{"compound": "beta-silicon nitride", "system": "Ge on the N site, 3-fold Si-coordinated N site, mean distance 1.73 Å, total magnetic moment 0 μB for q = +3 and 1 μB for q = +2, metastable configuration for q = +3", "method": "HISS", "remark": "a lower electronic state was found; one charge is never the lowest (negative U); one vibration describes it poorly; such values missed their lab check", "Huang–Rhys factor S for relaxation in charge state +3 from the geometry of charge state +2": 34, "1D effective phonon energy ħΩ, charge +3, +3/+2 CCD [meV]": 38, "Huang–Rhys factor S for relaxation in charge state +2 from the geometry of charge state +3": 46, "1D effective phonon energy ħΩ, charge +2, +3/+2 CCD [meV]": 39, "0 K emission peak width (FWHM) for capture of a CBM electron by the +3 charge state [eV]": 0.50}
{"compound": "bare cubic TaN(100), distorted", "system": "surface Ta atom (bonded to 5 N, and to Cl of the adsorbate; 0.6 Å below the adsorbate-free surface's top heavy atom; one of 2 alike) beside reacted SiH2Cl2 (split into ClH2Si (on Ta) and Cl (on Ta)), coverage 0.65 per nm²", "method": "RPBE ΔSCF on r²SCAN+rVV10 geometries", "remark": "its lab check passed, but had no case like this; the thin slab distorts; the surface is metastable, as it has a lower form; the slab is probably too thin, so it may be 0.4 eV off; other products may be lower", "XPS chemical shift of Ta 4f7/2 from the substrate component [eV]": -0.10}
{"compound": "unsupported (11-20) nanosheet of 10 cation layers taken from the wurtzite polymorph of GaN (P6_3mc)", "system": "1 HCl(ads) per side per cell, cell area 29 Å²", "method": "r²SCAN+rVV10", "remark": "not checked against measurements; sensitive to the arrangement of H; the k-mesh can miss a band edge", "mean IE of the two faces [eV]": 7.00, "E_vac − E_CBM averaged over both faces [eV]": 4.86, "theoretical electronic band gap (counting any surface states) [eV]": 2.1}
{"compound": "Al(Me-amd)I2* → Al(Me-amd)I* + I* on the Al/Sc-terminated Al3Sc(111) surface", "system": "Me-amd: N,N'-dimethylacetamidinate", "method": "rev-vdW-DF2", "remark": "this method puts whole depositions too far uphill; an adsorbate has partly split", "ΔE_rxn (species adsorbed separately) [eV]": -0.18}
{"compound": "Ru(C6H6)(tmm) adsorbed on Ru(0001) precovered with 12.6 O per nm²", "system": "1.59 nm² cell, tmm: trimethylenemethane", "method": "optB88-vdW//rev-vdW-DF2", "remark": "the same calculation in rev-vdW-DF2 missed its lab check on clean surfaces; includes a transfer of charge that depends on the cell, and is probably overstated; it binds differently on the clean surface", "change in E_ads with respect to the pristine surface (positive = less strongly bound) [eV]": 0.39}
{"compound": "IGZO", "space_group": "P2/m", "system": "Zn vacancy, Ga and Zn ordered in rows, charge +1, spin 1/2, about C1 symmetry, nucleus: Zn with 5 O at 1.95 to 2.21 Å, 2.87 Å from the atom with the most spin", "method": "r²SCAN on HSE06 geometries", "remark": "the state is in doubt; the isotropic part lacks core polarization", "a_iso(⁶⁷Zn) [MHz]": -1.62, "⁶⁷Zn anisotropic hyperfine constant b (A∥ = a + 2b) [MHz]": 1.78}
{"compound": "YRh5", "space_group": "P6/mmm", "method": "r²SCAN", "unit cell dimension a [Å]": 5.183, "c [Å]": 4.291, "experimental value": "a = 5.141, c = 4.294 Å"}
{"compound": "Ni3Si", "space_group": "Pm-3m", "system": "B trapped at a vacancy of Si", "method": "PBEsol on rescaled r²SCAN geometries", "remark": "not checked against measurements", "log₁₀(N_vac/N_host) for a trapped B fraction of 0.5 at T = 100 °C": -34.7, "log₁₀(N_vac/N_host) for a trapped B fraction of 0.5 at T = 400 °C": -20.5, "log₁₀(N_vac/N_host) for a trapped B fraction of 0.5 at T = 800 °C": -13.9}
{"compound": "freestanding (001)-oriented HfO2 thin film 5 cation layers thick, cut from the ferroelectric orthorhombic Pca2_1 phase", "system": "polar c axis, bare surfaces, positive and negative faces defined by the polarization before relaxation", "method": "r²SCAN+rVV10", "remark": "not checked against measurements; the film left that phase as it relaxed, and what it became depends on the search", "surface excess energy per unit area relative to the parent crystal, averaged over both sides [J/m²]": 2.027, "energy above the bulk monoclinic (P21/c) polymorph [meV per cation]": 707.6, "vacuum level difference between the polar faces (positive minus negative) [eV]": -0.02}
{"compound": "amorphous InGaZnO_x (In/Ga/Zn molar ratio 1/1/4)", "system": "O atom (bonded to 1 In and 3 Zn; 3.73 Å from the defect) at interstitial H (charge +1; as a hydroxyl; nearest metals In at 2.5 Å, Zn at 2.5 Å, Zn at 2.5 Å, Zn at 2.7 Å and In at 2.8 Å)", "method": "r²SCAN", "remark": "not checked against measurements; a learned potential made the glass; includes a lasting rearrangement of the glass; without the cell's charged background, about 0.2 eV higher per unit of positive charge; with the core hole its sign may differ", "initial-state O 1s core-level binding energy shift relative to the O average in the defect-free film [eV]": 0.13, "O 1s binding energy shift without final-state effects, relative to the same atom in the absence of the defect [eV]": 0.07}
{"compound": "Cl interstitial in amorphous In-Zn-O (In:Zn = 1:2)", "system": "mean over sites, Fermi level at the conduction band minimum, against ½Cl2", "method": "HISS", "remark": "a learned potential made the glass; not checked against measurements", "defect formation energy E^f[X^q] for q = -1 [eV]": -1.19}
{"compound": "gaseous MoCl5(NH2)", "system": "name: amidopentachloromolybdenum", "method": "ωB97M-V//ωB97X-D3(BJ)", "energy of the rearranged cation relative to the cation at the neutral geometry [eV]": -2.03, "E(anion, optimized) − E(anion, neutral geometry) [eV]": -0.35}
{"compound": "amorphous In-Ga-Zn oxide (In:Ga:Zn = 10:1:1)", "system": "O atom (bonded to 4 In at 2.11 to 2.26 Å), defect-free, quenched sample 2", "method": "r²SCAN", "remark": "such values missed their lab check; a learned potential made the glass", "¹⁷O quadrupolar coupling constant C_Q [MHz]": -2.75, "quadrupolar asymmetry parameter η_Q": 0.77}
{"compound": "baddeleyite (zirconium dioxide)", "system": "As on the O site, charge 0, spin 1/2, on the O site with 3 Zr at a mean 2.09 Å, about C1 symmetry, nucleus: O with 3 Zr at 2.03 to 2.29 Å, 2.62 Å from the atom with the most spin", "method": "PBEsol on HSE06 geometries", "remark": "this charge is never the stable one", "¹⁷O isotropic hyperfine coupling constant [MHz]": -15.9, "anisotropic ¹⁷O hyperfine coupling constant b (A∥ = a + 2b) [MHz]": -11.7, "eQV_zz/h at the ¹⁷O nucleus [MHz]": -0.35, "Voronoi spin population of the atom [electrons]": 0.080}
{"compound": "perovskite SrSnO3", "system": "(110) film at +2% biaxial strain, space group Pnma, pseudocubic axes a ≤ b, single domain at 0 K and fixed strain", "method": "GGA-PBEsol", "remark": "not checked against measurements", "average static dielectric constant": 18.3, "out-of-plane static dielectric constant": 16.5, "static dielectric constant along a": 16.9, "b-axis static k value": 16.9, "static dielectric constant along c": 20.9}
{"compound": "Ga-doped wurtzite Al0.75Sc0.25N with Ga on 8.33% of cation sites", "system": "(0001) film, ε_xx = ε_yy = -1%, single SQS cell (Al32Sc12Ga4N48)", "method": "r²SCAN", "remark": "not checked against measurements", "a-axis length [Å]": 3.195, "lattice parameter c [Å]": 5.086}
{"compound": "amorphous InGaZnO_x (In/Ga/Zn molar ratio 1/1/2)", "system": "O atom (bonded to 1 In, 1 Ga and 1 Zn; to 2 In and 1 Zn without the defect; 3.98 Å from the defect) at an O vacancy (charge 0; the missing O was bonded to 2 In and 1 Ga; nearest metals In at 2.0 Å, In at 2.4 Å, Ga at 2.6 Å, Zn at 3.1 Å and In at 3.8 Å)", "method": "HSE06 on r²SCAN geometries", "remark": "such values missed their lab check; a learned potential made the glass", "¹⁷O quadrupolar coupling constant C_Q [MHz]": 4.59}
{"compound": "InMe3 adsorbed on Si(100)-(2×1), with one F on each dimer atom", "system": "coverage 0.85 per nm², reacted: split into InC2H6F (with F from the surface, unbound) and CH3 (on Si), 1 In-C bond opened", "method": "HSE06-D3//r²SCAN+rVV10", "remark": "not checked against measurements; other products may be lower", "E_ads for reactive adsorption from the gas phase (negative if exothermic) [eV]": -1.65}
{"compound": "substitutional Ti on Si sites at the (110) twin boundary of MnP-type NiSi", "system": "solute coverage of one atom per 0.68 nm²", "method": "r²SCAN", "remark": "not checked against measurements; the fracture surfaces are metastable", "Δ(2γ_int) per solute atom in the Rice-Wang model, solute in the as-cleaved position (negative = embrittling) [eV]": 0.58, "segregation-induced change in ideal work of fracture per unit area, solute staying at its as-cleaved site [J/m²]": 0.14, "surface segregation energy from a substitutional site in bulk NiSi, solute left at its as-cleaved site (negative if bound) [eV]": -0.37}
{"compound": "amorphous In-Zn mixed oxide with a molar In-to-Zn ratio of 1:3", "system": "O atom (bonded to 2 In and 2 Zn; 1.91 Å from the defect) at an O vacancy (charge +2; the missing O was bonded to 3 In and 1 Zn; nearest metals Zn at 1.7 Å, In at 2.6 Å, In at 2.7 Å, In at 2.8 Å and Zn at 3.2 Å)", "method": "HSE06 on r²SCAN geometries", "remark": "such values missed their lab check; a learned potential made the glass; includes a lasting rearrangement of the glass", "¹⁷O quadrupolar coupling constant C_Q [MHz]": 3.81}
{"compound": "the gas-phase reaction CH3CH2SH + Si(OH)(OSiH3)3 → H2O + Si(OSiH3)3(SCH2CH3)", "system": "second reactant: a molecular model of a lone silanol; surface modeled: silica", "method": "ωB97X-D3(BJ)", "r_H–O (new bond in product 1) [Å]": 0.96, "Mayer's bond order for the new hydrogen-oxygen bond in the first-listed product": 1.00, "r(Si–S) for the bond formed in the second product [Å]": 2.11, "Mayer bond order (MBO) of the newly formed Si–S bond in the second product": 1.16, "Hirshfeld charge q(Si) at the reaction site of product 2 [e]": 0.52}
{"compound": "gas-phase reaction Mo(PhEt)(CO)3 → Mo(CO)3 + PhEt", "system": "PhEt: ethylbenzene", "method": "ωB97M-V//PBE0-D3(BJ)", "remark": "not checked against measurements", "bond dissociation enthalpy at 298 K [kJ mol⁻¹]": 270.1, "Gibbs free energy change of the reaction at 298 K and 1 bar [kJ mol⁻¹]": 214, "Gibbs free energy change of the reaction at 500 K and 1 bar [kJ mol⁻¹]": 174, "Gibbs free energy change of the reaction at 700 K and 1 bar [kJ mol⁻¹]": 135}
{"compound": "interstitial O in a stack of amorphous HfO2 and amorphous SiO2 between TiN(001) electrodes with 1.7 more O per nm²", "system": "10.5 Å from the electrode's outer plane at interface 1 (with the amorphous HfO2) and 1.7 Å from the boundary between the oxides, in the amorphous HfO2, 8.6×10¹³ per cm²", "method": "LAK", "remark": "one site in one model; the defect moves or rebonds away from this site; includes a wider rearrangement of the stack; only one void was searched; not checked against measurements", "formation energy with the electron reservoir at the electrode Fermi level and O2 molecules as the atomic reservoir [eV]": -5.77}
{"compound": "gaseous CHF3", "system": "10 Pa in 100 Pa of N2", "method": "unimolecular rate theory on ωB97M-V//PBE0-D3(BJ)", "remark": "this method missed its lab check on main-group rates", "log10 of the summed rate of all one-step unimolecular decomposition pathways in s⁻¹ at 100 °C": -28.3, "log10 of the summed rate of all one-step unimolecular decomposition pathways in s⁻¹ at 200 °C": -19.6, "log10 of the summed rate of all one-step unimolecular decomposition pathways in s⁻¹ at 300 °C": -14.0, "log10 of the summed rate of all one-step unimolecular decomposition pathways in s⁻¹ at 400 °C": -10.1}